First-principles data

At the transition-state theory on r²SCAN+rVV10 level, the etch step *MoOF2 + *F → MoOF3(g) (the Mo is an adatom, and takes F from the terrace) on Mo(110) with a terrace F density of 8.0 per nm² (1.12 nm² cell) (remark: not checked against measurements; a structure isn't fully relaxed; the products lie above the transition state) shows a log10 of the rate constant of crossing the barrier in s⁻¹ (from the start of the path, 25 °C) of 3.7, a log10 of the rate constant of crossing the barrier in s⁻¹ (from the start of the path, 250 °C) of 7.6 and a log10 of the rate constant of crossing the barrier in s⁻¹ (from the start of the path, 600 °C) of 9.7.

According to PBEsol ΔSCF on r²SCAN+rVV10 geometries, an N atom (bonded to 2 H and N, and to Ru of the surface) of intact adsorbed N2H4 on Ru(0001) with a quarter monolayer of atomic oxygen adsorbed at hcp hollows in a (2×2) arrangement (coverage 0.99 per nm²) has a core-level N 1s binding energy (from the Fermi level, calibrated to one measured line) of 400.43 eV.

At the ωB97M-V/SMD//B3LYP-D4 with 12 explicit outer waters level, [Zn(H3SiO4)(OH)(H2O)4] in water (octahedral, singlet, ligand bound by 1 O, protonated at O ×3; ligand, in any protonation state: silicate) shows a total intrinsic atomic orbital charge on the outer waters of 0.02 e.

At the r²SCAN+rVV10 level, the band of the symmetric N-H stretch of weakly hydrogen-bonded NH2 bonded to Al (6 modes per cell) on AlN(10-10), with one NH2 on each top Al and one H on each top N (0.9 nm² cell) (remark: rough for a hydrogen-bonded group) shows an anharmonic wavenumber (Morse estimate) of 3274 cm-1.

At the transition-state theory on ωB97M-V//r²SCAN+rVV10 level, the reaction Mo(CO)6 → Mo(CO)5* + CO at a full inhibitor layer of butanoic acid (bound by nPrCOOH + NH2* → C4H7O2* + NH3; 4.3 per nm²), less one molecule per cell, on amorphous Si3N4 with 4.3×10¹⁴ cm⁻² NH2 and 4.3×10¹⁴ cm⁻² NH (1.16 nm² cell, gas at 10 Pa) (remark: not checked against measurements; an unconfirmed saddle; its edge-sharing tetrahedra may be unusually reactive; one patch of a glass that a learned potential made; the separated products may be too high; the slab has a lower form; with estimated vibrations) shows a log10 of the net rate per site in s⁻¹, ignoring competing reactions (150 °C) of -12.6, a log10 of the net rate per site in s⁻¹, ignoring competing reactions (250 °C) of -10.3 and a log10 of the net rate per site in s⁻¹, ignoring competing reactions (350 °C) of -8.7.

According to rev-vdW-DF2//r²SCAN+rVV10, the reaction HF(g) → F(surface) + 1/2 H2(g) on initially bare W(110), after adsorbing 28.3 F per nm² (0.85 nm² cell) (remark: r2SCAN+rVV10 missed its lab check; a rebuilt layer, which a real surface needn't reach) has a mean reaction energy (from zero up to this coverage) of -0.80 eV.

At the LAK on r²SCAN geometries level, an O atom (bonded to 4 Zn; to 1 In and 3 Zn without the defect; 3.36 Å from the defect) at interstitial H (charge -1; as a hydroxyl; nearest metals Zn at 2.5 Å, In at 2.5 Å, Zn at 2.6 Å, Zn at 2.6 Å and In at 2.7 Å) in amorphous In-Ga-Zn-O (In:Ga:Zn = 1:1:4) (remark: such values missed their lab check; a learned potential made the glass; it may ionize in a larger cell; metals trap two of the electrons, and in HSE06 such forms are almost never as stable as charge +1; includes a lasting rearrangement of the glass) shows a quadrupole coupling C_Q of ¹⁷O of 3.27 MHz.

According to RPBE on rescaled r²SCAN geometries, a free-standing 1.09 nm thick (110) film of Ir in Fm-3m (8 atomic layers, with 9.5 N atoms/nm² adsorbed in an ordered layer on the top face, 300 K, current along [1-10]) (remark: not checked against measurements; for the clean film: a lower magnetic state may have been missed; for the clean film: functionals differ widely on its moments) has a ratio to the clean film's ballistic conductance (along the same crystal direction) of 0.869.

According to ωB97M-V/SMD//B3LYP-D4, the aqueous cleavage of the Si-N bond of Si(OH)3-NHSiH3 (a cluster model of silicon nitride) by water (helped by acetic acid) (3 further explicit waters, etchant at 1 mol/L, associative path) (remark: this method missed its lab check) has an electronic energy of the reactant complex relative to the separated reactants of -52.4 kJ/mol, an electronic energy of the first transition state relative to the separated reactants (Si-O forms) of -19.7 kJ/mol, an electronic energy of the first intermediate relative to the separated reactants (adduct) of -44.4 kJ/mol, an electronic energy of the second transition state relative to the separated reactants (H transfer) of -43.3 kJ/mol, an electronic energy of the second intermediate relative to the separated reactants (adduct) of -50.2 kJ/mol and an electronic energy of the third transition state relative to the separated reactants (Si-N breaks) of -41.8 kJ/mol.

At the ωB97M-V//ωB97X-D3(BJ) level, gaseous Sn(iPr)⁻ (triplet, anion of: isopropyltin) (remark: the singlet is spin-contaminated, so the true gap is probably about twice this) shows an electronic energy of the singlet relative to the triplet of 0.17 eV.

According to r²SCAN+rVV10, RuCp2 adsorbed on hydroxylated monoclinic HfO2(001), with 7.6 bridging OH per nm² (coverage 0.95 per nm², intact) (remark: not checked against measurements) has an adsorption energy (negative if bound) of -0.75 eV.

At the HSE06 ΔSCF on r²SCAN+rVV10 geometries level, an O atom (bonded to C and Hf; accepting an H bond from O; one of 3 alike) of intact adsorbed Hf(OMe)4 on hydroxylated α-Al2O3(0001), with 15.3 bridging OH per nm² (coverage 0.73 per nm²) (remark: its lab check passed, but had no case like this) shows a core-level O 1s binding energy (from the vacuum level of the adsorbate-free surface, calibrated to one measured line) of 535.01 eV and a core-level O 1s binding-energy shift (relative to the substrate's own line) of 0.86 eV.

At the PBE0-D3(BJ)//ωB97X-D3(BJ) level, the reaction HfCl2(NH3)(g) + e⁻ → HfCl2⁺(g) + NH3(g) + 2e⁻ (remark: not checked against measurements) shows a thermochemical threshold energy at 0 K of 8.28 eV.

According to r²SCAN+rVV10//rev-vdW-DF2, NO* on Al-terminated Al3Ti(110) (remark: the same calculation in rev-vdW-DF2 missed its lab check) has an adsorption energy (negative if bound) of -3.02 eV and a formation energy (against NH3(g), H2O(g) and H2(g)) of 1.44 eV.

At the DFT (r2SCAN) level, a substitutional N impurity at the Al site (N_Al) in Al3Hf in I4/mmm (the 2b Al site, D022 structure) shows a relaxation volume (256-site supercell) of -6.0 Å³, a distance from the defect atom to the nearest Hf atom of 2.24 Å and a Bader charge of the N defect atom of -1.60 e.

At the HSE06 on r²SCAN+rVV10 geometries level, polar Pca2₁ Hf0.5Zr0.5O2 containing Mg on 3.12% of cation sites together with compensating O-site vacancies on 1.56% of O sites (clamped to the polar phase's (001) plane at -1% biaxial strain, in its own lowest orientation, one quasi-random Zr16Hf15MgO63 cell) (remark: not checked against measurements) shows a highest filled level relative to the polar Pca21 film's (aligned at the anions) of 0.00 eV and a lowest empty level relative to the polar Pca21 film's (aligned at the anions) of 0.00 eV.

At the r²SCAN-D4//ωB97X-D3(BJ) level, the gas-phase dissociative electron attachment e⁻ + AlMe(NH2) → AlMe + NH2⁻ (remark: not checked against measurements) shows a thermochemical threshold energy at 0 K of 2.61 eV.

According to r²SCAN+rVV10 on rescaled r²SCAN geometries, the bound vacancy–nitrogen pair in Rh in Fm-3m (vacancies in equilibrium, under 1 bar each of NH3 and H2, if no compound forms) (remark: not checked against measurements) has a log10 of the solubility in N atoms per host atom (100 °C) of -43.9, a log10 of the solubility in N atoms per host atom (400 °C) of -23.4 and a log10 of the solubility in N atoms per host atom (800 °C) of -13.7.

At the RPBE//rev-vdW-DF2 level, NH2 on the Si-terminated (021) facet of TiSi2 in the C49 structure (axis convention a < c < b) (remark: the same calculation in rev-vdW-DF2 missed its lab check) shows a formation energy (against NH3(g) and H2(g)) of -0.89 eV.

According to LAK on r²SCAN geometries, a Zn atom (bonded to 4 O at 1.92 to 2.04 Å) in melt-quenched amorphous InGaZnO4 (quench rate 270 K/ps) (defect-free, quenched sample 6) (remark: such values missed their lab check; a learned potential made the glass) has a quadrupole coupling C_Q of ⁶⁷Zn of 30.0 MHz.

According to DFT (PBEsol), the P-for-Ni substitution at the coincidence-type interphase boundary between (110)-oriented NiAl and (0001)-oriented Ru (one solute atom per 0.93 nm², matched at 8:15 surface cells, rotated by 30°, Ru strained by -0.2% and -2.2%) (remark: the same calculation in r2SCAN missed its lab check; an idealized interface, with no sites tried inside the Ru; the conductor would break within itself first) has a Rice-Wang change in the work of separation per solute atom (negative if embrittling) (solute on the NiAl fracture surface) of 0.38 eV.

According to CCSD(T)//ωB97X-D3(BJ), the gas-phase dissociative electron attachment e⁻ + ZrEtCl → ZrCl + C2H5⁻ (remark: not checked against measurements; a ground state's spin is unsure) has a thermochemical threshold energy at 0 K of 3.30 eV.

According to rev-vdW-DF2//r²SCAN+rVV10, the reaction NH3(g) → NH2* + H* (dissociative adsorption) at two top atoms that surface each other across a trough (bare Si and bare Si) on H-terminated Si(110) except at the reaction site (1.25 nm² cell) (remark: not checked against measurements) has an adsorption energy before reaction (negative if bound) of -1.67 eV and a reaction energy (from the separated reactants to the product) of -2.45 eV.

According to DFT (PBEsol), Ni2P in P-62m (r2SCAN structure) has a mean Fermi velocity of 3.49 ×10⁵ m/s.